Simulation summary

When Ag3AsS4 in Pmn21 (at 1.5 GPa) is calculated with GGA-PBEsol (remark: doubtful), the harmonic mean of the directional hole effective masses is 1.169 m0.
We ran rev-vdW-DF2 on molybdenum diselenide (MoSe₂) in P6̄m2 (P = 0.5 GPa) and found that its harmonic mean of the directional hole effective masses is 1.324 m0 and its median photon energy of the optical transitions is 3.572 eV. As measured, MoSe2 (phase not stated) has a hole mass of 0.67 m_e (monolayer, spin-resolved, lighter of two spin-split valence bands).
When ZrHf₂SiO₈ in Pm is calculated with GGA-PBEsol (remark: doubtful), the harmonic mean of the directional hole effective masses is 2.935 m0.
When ScYSe₂O₆F₂ in Pm (under biaxial strain of +1.6% in the (010) plane) is calculated with TASK (remark: doubtful), the harmonic mean of the directional hole effective masses is 2.464 m0.
When RbMgCrBr6 in P312 is calculated with r²SCAN, the harmonic mean of the directional hole effective masses is 3.528 m0 and the largest on-site spin moment is 3.040 μB.
We ran r2SCAN+D3(BJ)-ATM+SOC on C₁₂H₆S₆ in C2/c (at the lattice parameters of C₁₂H₆Se₆) (remark: doubtful) and found that its harmonic mean of the directional hole effective masses is 4.473 m0.
When C₄H₆Cl₁₀Si₄ in P1̄ (P = 8 GPa) is calculated with r2SCAN+rVV10, the harmonic mean of the directional hole effective masses is 1.622 m0.
We ran PBEsol+D3(BJ) on Ge₂H₆O₂S in Cmcm (ε_[010] = -0.75%, uniaxial) and found that its harmonic mean of the directional hole effective masses is 1.452 m0.
We ran rev-vdW-DF2 on PbSb2S4 in R-3m and found that its harmonic mean of the directional hole effective masses is 0.493 m0, its Hill shear modulus is 24.89 GPa, its modulus of elasticity (Hill average) is 61.63 GPa, its elastic stiffness coefficient c11 is 93.15 GPa and its elastic stiffness coefficient c12 is 27.17 GPa.
When sodium oxide (Na₂O) in P4₂/mnm is calculated with r²SCAN (remark: doubtful), the harmonic mean of the directional hole effective masses is 2.252 m0.
We ran GGA-PBEsol on GaBa₂SbO₆ in Fm3̄m (remark: doubtful) and found that its harmonic mean of the directional hole effective masses is 0.969 m0.
When thallium(I) oxide (Tl₂O) in R3̄m (+1.5% strain along the [112̄0] axis, no transverse cell relaxation) is calculated with r2SCAN+D3(BJ) (remark: doubtful), the harmonic mean of the directional hole effective masses is 0.258 m0.
When Ca₂Cs₂AsSb in P4mm is calculated with GGA-PBEsol (remark: doubtful), the harmonic mean of the directional hole effective masses is 1.539 m0.
When WMgN₂ in P6₃/mmc is calculated with MS2, the harmonic mean of the directional hole effective masses is 0.380 m0.
When SrPtH4 in Immm (+1.12% shear strain between [001] and [100]) is calculated with DFT-LDA, the harmonic mean of the directional hole effective masses is 0.396 m0, the E_strain is 0.074 meV atom⁻¹ and the stress in shear is 0.180 GPa.
We ran r2SCAN+D3(BJ) on C16H12N8Se2 in P-1 (at 1.5 GPa) (remark: doubtful) and found that its harmonic mean of the directional hole effective masses is 3.169 m0.
When C₄H₈N₃O₄P in P1 (P = 1.5 GPa) is calculated with rVV10 (remark: doubtful), the harmonic mean of the directional hole effective masses is 4.272 m0.
We ran BLYP+D3 on HP1-silicon disulfide ([010]–[100] shear strain: +1.2%) and found that its harmonic mean of the directional hole effective masses is 1.621 m0, its E_strain is 0.164 meV atom⁻¹ and its stress in shear is 0.184 GPa.
We ran GLLB-SC on ZnCd₅STe₅ in Pmm2 and found that its harmonic mean of the directional hole effective masses is 0.219 m0.
We ran r2SCAN+rVV10 on GaAlSe2 in P-6m2 and found that its harmonic mean of the directional hole effective masses is 0.388 m0.
When wurtzite zinc selenide (ε_[11̄00] = -0.75%, uniaxial) is calculated with r²SCAN, the harmonic mean of the directional hole effective masses is 0.373 m0, the E_strain is 0.321 meV atom⁻¹ and the uniaxial tensile stress (negative in compression) is -0.602 GPa. Experimentally, unstrained ZnSe (phase not stated) has a hole mass of 0.6 m_e (300 K, zincblende and wurtzite not distinguished).
When Rb2AgCoCl6 in P-3m1 is calculated with WC, the harmonic mean of the directional hole effective masses is 2.854 m0.
When Li3CrO3H3 in R3 (on the lattice of Li3MoO3H3) is calculated with TASK (remark: doubtful), the harmonic mean of the directional hole effective masses is 4.128 m0.
We ran GGA-PBEsol on Ge₃Si₁₃ in R3m and found that its harmonic mean of the directional hole effective masses is 0.191 m0.
When AlRbSe₂O₈ in P3̄m1 (P = 12 GPa) is calculated with PBEsol+D3 (remark: doubtful), the harmonic mean of the directional hole effective masses is 2.250 m0.
We ran GGA-PBEsol on anti-Ruddlesden–Popper Bi₂Ca₄O (under biaxial strain of +1.5% in the (100) plane) and found that its harmonic mean of the directional hole effective masses is 0.171 m0, its E_strain is 3.395 meV atom⁻¹ and its ⟨σ∥⟩ (tension positive) is 1.491 GPa.
When potassium bicarbonate (KHCO₃) in P1̄ is calculated with r²SCAN (remark: doubtful), the harmonic mean of the directional hole effective masses is 3.352 m0.
When C₂H₈ClN₅O in P1̄ (-4.5% strain along the [001] axis, no transverse cell relaxation) is calculated with r2SCAN+D3(BJ) (remark: doubtful), the harmonic mean of the directional hole effective masses is 3.941 m0.
We ran LAK on hafnium germanate (HfGeO₄) in Pmmn and found that its harmonic mean of the directional hole effective masses is 1.476 m0.
When C₃H₅N₃O₈ in Cmc2₁ (under biaxial strain of -1.5% in the (001) plane) is calculated with HSE06+D3(BJ) (remark: doubtful), the harmonic mean of the directional hole effective masses is 3.891 m0.
When AlAuS₂ in P4₂/m is calculated with TASK (remark: doubtful), the harmonic mean of the directional hole effective masses is 1.526 m0.
We ran GGA-PBEsol on Al₈PAs₄Sb₃ in R3m and found that its harmonic mean of the directional hole effective masses is 0.278 m0.